Computed values

ScInF6 [R-3] / r²SCAN+rVV10 / magnetic moment 0.0 μB/atom
TiSe<sub>2</sub> [P6<sub>3</sub>mc, No. 186] / rev-vdW-DF2 / magnetic moment 0.0 μB/atom
BaLa<sub>3</sub>SnSb [P4/nmm, No. 129] / GGA-PBE / magnetic moment 0.0 μB/atom
NaIr<sub>2</sub>As<sub>2</sub> [I4/mmm, No. 139] / r²SCAN / magnetic moment 0.0 μB/atom
K<sub>3</sub>FeO<sub>4</sub> [Fmm2, No. 42] / r²SCAN+U / magnetic moment 0.0 μB/atom
CdBrCl [Pnma, No. 62] / r²SCAN+rVV10 / magnetic moment 0.0 μB/atom
SrLaAsSe [P4/mmm] / r²SCAN+rVV10 / magnetic moment 0.0 μB/atom
KNaSiF<sub>6</sub> [F-43m, No. 216] / r²SCAN / magnetic moment 0.0 μB/atom
MgGa2O4 [R3m] / r²SCAN / magnetic moment 0.0 μB/atom
Ir3PtB [P-3m1] / r²SCAN / magnetic moment 0.0 μB/atom
Ti(SO3)(SO4) [P3] / r²SCAN / magnetic moment 0.0 μB/atom
CuTiN<sub>2</sub> [P6<sub>3</sub>/mmc, No. 194] / r²SCAN / magnetic moment 0.2 μB/atom
Sr<sub>2</sub>Sm<sub>8</sub>S<sub>9</sub>F<sub>10</sub> [I-4m2, No. 119] / r²SCAN (remark: 4f moments left out) / magnetic moment 0.0 μB/atom
MgIr<sub>2</sub>Se<sub>4</sub> [Fd-3m, No. 227] / r²SCAN / magnetic moment 0.0 μB/atom
Ca<sub>3</sub>Y<sub>3</sub>Pd<sub>7</sub> [R3, No. 146] / r²SCAN / magnetic moment 0.0 μB/atom
SrAlO(BO<sub>3</sub>) [Pccn, No. 56] / r²SCAN / magnetic moment 0.0 μB/atom
SrO2 [I4/mmm] / r²SCAN+rVV10 / magnetic moment 0.0 μB/atom
BaCu<sub>2</sub>Ga [R-3m, No. 166] / r²SCAN / magnetic moment 0.0 μB/atom
RbAu4Sn5 [P63/mmc] / r²SCAN / magnetic moment 0.0 μB/atom
ZrPd<sub>8</sub> [I4/mmm, No. 139] / r²SCAN / magnetic moment 0.0 μB/atom
Ba3LaBi2 [Cmcm] / GGA-PBE / magnetic moment 0.0 μB/atom
Ni<sub>3</sub>S<sub>4</sub> [P-3m1, No. 164] / GGA-PBE / magnetic moment 0.0 μB/atom
ThOI<sub>2</sub> [P6<sub>3</sub>/mmc, No. 194] / r²SCAN+rVV10 / magnetic moment 0.0 μB/atom
InTe<sub>2</sub> [R-3m, No. 166] / r²SCAN+rVV10 / magnetic moment 0.0 μB/atom
PtSnO4 [P21/c] / r²SCAN+rVV10 / magnetic moment 0.0 μB/atom
Ni<sub>2</sub>TaAl [Fm-3m, No. 225] / r²SCAN / magnetic moment 0.0 μB/atom
PbU<sub>2</sub>O<sub>7</sub> [R-3m, No. 166] / r²SCAN / magnetic moment 0.0 μB/atom
Hf6SiBr12 [R-3] / r²SCAN+rVV10 / magnetic moment 0.0 μB/atom
MoAs [P-6m2, No. 187] / r²SCAN / magnetic moment 0.0 μB/atom
Bi<sub>2</sub>Mn<sub>12</sub>O<sub>25</sub> [I4/m, No. 87] / r²SCAN+U (remark: the magnetic order is undecided) / magnetic moment 1.0 μB/atom
Cs<sub>3</sub>Li<sub>2</sub>F<sub>5</sub> [I4/mmm, No. 139] / r²SCAN / magnetic moment 0.0 μB/atom
Y<sub>3</sub>BiO<sub>4</sub>I<sub>4</sub> [Pmm2, No. 25] / GGA-PBEsol / magnetic moment 0.0 μB/atom